Formula  Symmetry  System  Theory  Volume per atom [Å³/atom]
AsGa2Sb  Pmm2, #25  +1.2% biaxial strain in the (100) plane  GGA-PBE  27
CoMnNi6  P4/mmm, #123  +1.6% biaxial strain in the (001) plane  MEAM (force field)  11
YFe2Sb2  I4/mmm  -  GGA-PBE  21
CoAl3  P42/mnm  -  SevenNet-l3i5 (machine-learned potential)  15
GePt6Si2  P-6, #174  -  rev-vdW-DF2  15
CN3Nb4  R-3m, #166  -  PET-OMAD-S (machine-learned potential)  11
Ga2Al2SbAs3  Amm2  +0.75% uniaxial strain along [010]  GFN1-xTB (tight binding)  24
MoS8W3  P-6m2, #187  +1% uniaxial strain along [1-100]  PBE+D3(BJ)  18